DFT results

* hexagonal InScO₃ (space group P6₃/mmc), in the unit cell of InGaO₃: PBEsol elastic constant C33 353.4 GPa, elastic constant C44 63.72 GPa, Poisson's ratio (Hill average) 0.384, longitudinal speed of sound in a polycrystal 7.482 km/s, transverse speed of sound in a polycrystal 3.245 km/s, elastic Debye temperature 482.4 K